TiFeNiGa in F-43m, cubic | PBEsol+SOC (remark: not the ground state) | density of states within about 0.2 eV of the Fermi energy: 0.684 states/eV per atom | maximum site-projected spin moment: 0.677 Bohr magnetons | largest single-atom μ<sub>orb</sub> (magnitude): 0.014 Bohr magnetons
Cu2NiMoO6 in R3 | LDA+U | density of states within about 0.2 eV of the Fermi energy: 0.232 states/eV per atom | degree of spin polarisation around E<sub>F</sub>: -98.24 % | maximum site-projected spin moment: 1.750 Bohr magnetons
WMo in Cmm2, orthorhombic, +3% biaxial strain in the (001) plane | LDA (VWN) | density of states within about 0.2 eV of the Fermi energy: 0.589 states/eV per atom
NiPtCuAl<sub>3</sub> in Pmm2, orthorhombic | PBEsol+SOC | density of states within about 0.2 eV of the Fermi energy: 0.436 states/eV per atom
Zn<sub>3</sub>MgO in Pm-3m, cubic | OFR2 | density of states within about 0.2 eV of the Fermi energy: 0.331 states/eV per atom
YMnNiGe<sub>2</sub> in I-4m2, tetragonal | GGA-PBEsol | density of states within about 0.2 eV of the Fermi energy: 0.832 states/eV per atom | degree of spin polarisation around E<sub>F</sub>: -3.23 % | maximum site-projected spin moment: 2.776 Bohr magnetons
NbTi2SSe5 in P3m1, +3% biaxial strain in the (0001) plane, other dimensions held | r²SCAN (remark: doubtful) | density of states within about 0.2 eV of the Fermi energy: 0.463 states/eV per atom
Ir<sub>5</sub>Pd in Cmmm, orthorhombic | r²SCAN | density of states within about 0.2 eV of the Fermi energy: 1.070 states/eV per atom
CdMnSi in P4/nmm, tetragonal, on the lattice of MgMnSi | OFR2 | density of states within about 0.2 eV of the Fermi energy: 0.553 states/eV per atom | degree of spin polarisation around E<sub>F</sub>: -29.74 % | maximum site-projected spin moment: 2.171 Bohr magnetons
CsCl-type RhIn in Pm-3m | AM05 | density of states within about 0.2 eV of the Fermi energy: 0.604 states/eV per atom | Fermi-surface average of v<sub>F</sub>: 3.825 10⁵ m/s
Co4Pd3Ni3 in P3m1, +2% uniaxial strain along [11-20], other dimensions held | HISS | density of states within about 0.2 eV of the Fermi energy: 0.249 states/eV per atom | degree of spin polarisation around E<sub>F</sub>: -16.40 % | maximum site-projected spin moment: 2.424 Bohr magnetons
U2O2Cl5 in Cmmm | r²SCAN+SOC (remark: doubtful) | density of states within about 0.2 eV of the Fermi energy: 0.561 states/eV per atom
BaPt<sub>2</sub>BiSb in P2<sub>1</sub>/m, monoclinic | N12 (remark: doubtful) | density of states within about 0.2 eV of the Fermi energy: 0.569 states/eV per atom
KS<sub>8</sub> in C2/m, monoclinic, at 1.5 GPa | HSE | density of states within about 0.2 eV of the Fermi energy: 0.287 states/eV per atom
Sc4CoAu2Ga in R-3m | r²SCAN | density of states within about 0.2 eV of the Fermi energy: 0.609 states/eV per atom
Mg<sub>2</sub>Cu in P-3m1, trigonal | HSE | density of states within about 0.2 eV of the Fermi energy: 0.294 states/eV per atom